We ran r2SCAN+rVV10 on a Cl atom (no bond to the surface; accepting 3 H bonds from N) of reacted HCl (split into Cl (with no bond to the surface) and H (on N)) on amorphous Si3N4 bearing 4.3 NH2 groups and 4.3 NH groups per square nanometer (at a coverage of 0.86/nm²) (remark: one small patch, and a learned potential made the glass; the surface is metastable, as it has a lower form; other products may be lower) and found that its shortest d(H···A) of the accepted N–H···A hydrogen bonds is 2.10 Å and its height relative to the topmost heavy atom of the surface before adsorption is 0.6 Å.